Computed values

| Compound | Symmetry | System | Method | Remark | Result |
|---|---|---|---|---|---|
| gas-phase electron-impact dissociative ionization e + Ca(O2CH)2 → Ca(O2CH)⁺ + O2CH + 2e | - | - | PBE0-D3(BJ)//ωB97X-D3(BJ) | not checked against measurements | minimum energy thermochemically required for the reaction at 0 K 11.06 eV |
| amorphous SiO2 surface with an OH density of 4.1 nm⁻² | - | ZrCl4 adsorbed on a full inhibitor layer of (dimethylamino)trimethylsilane (bound by SiMe3(NMe2) + H* → SiC3H9* + C2H7N; 2.8 per nm²), cell footprint 1.45 nm² | transition-state theory on HSE06-D3(BJ)//r2SCAN+rVV10 | not checked against measurements; one patch of a glass that a learned potential made; the slab has a lower form; with estimated vibrations | Arrhenius parameter E_a of molecular desorption at 250 °C 0.59 eV; log10 of the molecular desorption rate constant in s⁻¹ at 150 °C 9.3; log10 of the molecular desorption rate constant in s⁻¹ at 250 °C 10.7; log10 of the molecular desorption rate constant in s⁻¹ at 350 °C 11.6 |
| the gas-phase dissociation RuCl2(CO)3 → RuCl(CO)3 + Cl | - | - | B2GP-PLYP-D3(BJ)//ωB97X-D3(BJ) | not checked against measurements | dissociation energy at 0 K 3.02 eV |
| gaseous WMe6 | - | name: hexamethyltungsten | binary-encounter-Bethe (BEB) theory on Hartree-Fock orbitals with an ωB97M-V threshold | not checked against measurements; Hartree-Fock's electronic state may differ from DFT's | ionization rate constant K_iz for Maxwellian electrons at T_e = 2 eV 5.5e-16 m³/s; ionization rate constant K_iz for Maxwellian electrons at T_e = 3 eV 4.5e-15 m³/s; ionization rate constant K_iz for Maxwellian electrons at T_e = 5 eV 3e-14 m³/s; ionization rate constant K_iz for Maxwellian electrons at T_e = 10 eV 1.6e-13 m³/s |
| F-43m GaAs containing 8.1×10²⁰ cm⁻³ of Be_Ga defects (3.7% of Ga sites) | - | neutral dopants in a periodic supercell, undoped r2SCAN lattice parameters, without SOC | HSE06 on r2SCAN geometries | not checked against measurements | E_VBM − E_F 0.260 eV; Fermi level position below the conduction band minimum 1.569 eV |
| hydrogen interstitial in a-InGaZnO4 | - | charge -1, with H bonded to Zn at 1.78 Å, Ga at 1.80 Å, In at 2.08 Å, and 2.41 Å from the nearest O | r²SCAN | a learned potential made the glass; this method's wavenumbers just missed their lab check | wavenumber of the stiffest harmonic H mode 1511 1/cm; Bader net charge on hydrogen -0.52 e |
| amorphous phase of In-Ga-Zn-O with 3:2:1 cation stoichiometry | - | In atom (bonded to 5 O; 3.47 Å from the defect) at interstitial H (charge -1; as H on metal; nearest metals In at 1.9 Å, In at 1.9 Å, Zn at 2.7 Å, In at 3.2 Å and In at 3.3 Å) | r²SCAN | such values missed their lab check, which had only other elements; a learned potential made the glass; usually not the lowest form at this charge | ¹¹⁵In NMR quadrupolar coupling parameter C_Q -314 MHz; η_Q 0.20 |
| bare Co(0001) | - | reaction HfCl4 → HfCl3* + Cl*, 0.84 nm² cell, gas at 10 Pa | transition-state theory on optB88-vdW//r2SCAN+rVV10 | r2SCAN+rVV10 missed its lab check on sticking probabilities; the product can fall back, so it assumes a further step that takes 1 s | log10 of net reaction events per site per second at 150 °C, disregarding competing reactions 0.5; log10 of net reaction events per site per second at 250 °C, disregarding competing reactions 0.5; log10 of net reaction events per site per second at 350 °C, disregarding competing reactions 0.4; log10 of net reaction events per site per second at 450 °C, disregarding competing reactions -0.1 |
| a-Si3N4 with 4.3 NH2/nm² and 4.3 NH/nm² | - | C atom (bonded to H, N and C; one of 2 alike) of intact adsorbed pyridine, surface coverage 0.86 nm⁻² | r2SCAN on r2SCAN+rVV10 geometries | one small patch, and a learned potential made the glass; the surface is metastable, as it has a lower form | Q_Bader of C (ground state) 0.49 e; full span of initial-state C 1s XPS shifts within the set of like atoms (highest − lowest) 0.18 eV |
| gaseous Nb(SH)3⁺ | - | cation of: tris(sulfanyl)niobium | ωB97M-V//ωB97X-D3(BJ) | - | spin degeneracy of the electronic ground state 2 |
| reaction of WBr* with H* forming W* and HBr* on W(110) | - | - | harmonic transition-state theory on RPBE//rev-vdW-DF2 | a lower minimum lies just before the saddle | log10 k_fwd (s⁻¹ per site, unit coverages) at 200 °C -16.0; log10 k_fwd (s⁻¹ per site, unit coverages) at 300 °C -10.8; log10 k_fwd (s⁻¹ per site, unit coverages) at 400 °C -7.1 |
| bare Si(100), with buckled dimers (p(2×2)) | - | C atom (bonded to O and Mo; C-O 1.14 Å, C-Mo 2.07 Å; one of 3 alike) of intact adsorbed Mo(CO)6, coverage 0.85 per nm² | r2SCAN+rVV10 | at best metastable, as a reacted form is lower | z − z(top heavy atom of the adsorbate-free surface) 3.8 Å |
| amorphous TiO2 surface with 4.1 OH groups per nm² after Ru(tmm)(CO)3 reacts with O-H* to form O-Ru(CO)3(tmm·H)* | - | H2 adsorbed, cell footprint 1.46 nm² | ωB97M-V//r2SCAN+rVV10 | not checked against measurements; one patch of a glass that a learned potential made | adsorption energy for molecular (undissociated) adsorption, negative if favorable -0.12 eV |
| monoclinic hafnium(IV) oxide | #14 | O_i center, total magnetization (μB): 1 for q = -1, 0 for q = -2 | HSE | one charge is never the lowest (negative U) | configuration coordinate displacement ΔQ for the -1/-2 transition 4.33 amu^½ Å; largest atom displacement on changing charge state, -1/-2 0.37 Å |
| an O vacancy in amorphous In-Ga-Zn oxide (In:Ga:Zn = 4:2:3) | - | mean over samples | DD-PBE0 | a learned potential made the glass; not checked against measurements | +2/0 transition level depth below the conduction band edge, from the global-minimum site of each charge state 0.08 eV |
| LaNiGa2 | Cmmm | r2SCAN structure, axes a < c < b | r2SCAN with spin–orbit coupling | - | product of bulk resistivity and electron mean free path for current along a, with constant mean free path 11.4 ×10⁻¹⁶ Ω m²; (ρ₀λ)_b, constant mean free path 51.3 ×10⁻¹⁶ Ω m²; ρλ along the c axis at constant λ 9.68 ×10⁻¹⁶ Ω m²; ρ·λ (constant-MFP model, with ρ taken as 3/Tr σ) 14.2 ×10⁻¹⁶ Ω m² |
| t-ZrO2 (100) slab in vacuum (P42/nmc, 8 cation layers) | - | orientation referred to a 3.6 Å × 3.6 Å × 5.2 Å cell, in-plane strain ε_xx = ε_yy = +1.5%, uncovered faces | r2SCAN+rVV10 | not checked against measurements | in-plane stress along the 5.28 Å cell edge in the bulk crystal at the same strain (tensile positive) 4.46 GPa; σ_yy of the identically strained bulk (in-plane y ⊥ 5.28 Å lattice vector, tensile > 0) 3.76 GPa; absolute value of the bulk shear stress τ_xy at the film's strain (x along the 5.28 Å lattice vector, z along the film normal) 0.04 GPa |
| formation of cyclo[CH(Si)CHCHCHCH]* and H* from cyclo[CH(SiH)CHCHCHCH]* on the NiSi(111) facet with Ni/Si termination | - | - | optB88-vdW//rev-vdW-DF2 | not checked against measurements | reaction energy with each species adsorbed separately -0.67 eV |
| amorphous In-Ga-Zn oxide (In:Ga:Zn = 3:1:2) | - | In atom (neighbours O at 2.08, 2.10, 2.13, 2.21, 2.35 and 2.56 Å; nearest metal Zn at 3.08 Å; 3.9 Å from the defect) at interstitial H (charge 0; as H on metal; nearest metals Zn at 1.7 Å, Zn at 1.9 Å, Zn at 2.7 Å, In at 3.0 Å and Zn at 3.1 Å) | HSE06 on r2SCAN geometries | a learned potential made the glass; the structure isn't a minimum in HSE06; this form is never the stable one in HSE06 | s contribution to the local spin moment in the PAW sphere 0.002 electrons; p-orbital spin population in the atom's PAW sphere 0.004 electrons; local d spin magnetization in the PAW sphere 0.002 electrons |
| bare TiN(100) | - | reaction [C2H6N]* + Ru(C6H6)(chd) → [C2H6N]Ru(C6H6)* + chd (Ru(C6H6)(chd) = (benzene)(1,3-cyclohexadiene)ruthenium) at a full inhibitor layer of bis(dimethylamino)dimethylsilane (bound by SiMe2(NMe2)2 → SiC4H12N* + C2H6N*; 1.1 per nm²), 1.78 nm² cell | rev-vdW-DF2//r2SCAN+rVV10 | not checked against measurements; from a constrained structure, not a true saddle; the true top may be higher | E_TS relative to the separated reactants 2.08 eV |
| CHCCCHCHC adsorbed on the Al/Ir-terminated IrAl(110) surface | - | - | rev-vdW-DF2 | - | d(C_ads–Al_surf), shortest 2.06 Å; d(C_ads–Ir_surf), shortest 2.06 Å; d_max(C-C) within the adsorbate 1.41 Å; longest carbon-hydrogen bond length in the adsorbate 1.10 Å |
| isolated neutral Ni–Bi diatomic system | - | lowest-energy spin-unrestricted solution found | scalar-relativistic r2SCAN | - | number of spin-up minus spin-down electrons with the atoms 1.5 Å apart 3; number of spin-up minus spin-down electrons with the atoms 1.6 Å apart 1; number of spin-up minus spin-down electrons with the atoms 1.8 Å apart 1; number of spin-up minus spin-down electrons with the atoms 2 Å apart 1; number of spin-up minus spin-down electrons with the atoms 2.2 Å apart 3 |
| reaction Ru(EtCp)(dmpd)* + O* → Ru(dmpd)* + cyclo[C(CH2CH3)(O)CHCHCHCH]* on Ru(0001) precovered with 7.5 O per nm² | - | 1.59 nm² cell, dmpd: 2,4-dimethylpentadienyl | harmonic transition-state theory on rev-vdW-DF2 | this method missed its lab check on clean surfaces' barriers; the path may rise further; only an estimate, as no saddle converged; may be too fast, as any rise to the separated fragments isn't counted | log10 k_fwd (s⁻¹ per site, unit coverages) at 200 °C -12.7; log10 k_fwd (s⁻¹ per site, unit coverages) at 300 °C -8.0; log10 k_fwd (s⁻¹ per site, unit coverages) at 400 °C -4.8 |
| bare Ge(100), with buckled dimers (p(2×2)) | - | GeCl4 adsorbed, 1.28 nm² cell | r2SCAN+rVV10 | - | dipole moment change per cell upon adsorption (positive end outward = positive) 0.14 e Å; vibrational zero-point term in the adsorption energy 0.01 eV; molar entropy of adsorption (harmonic) at 250 °C and 1 bar -148 J/(mol K) |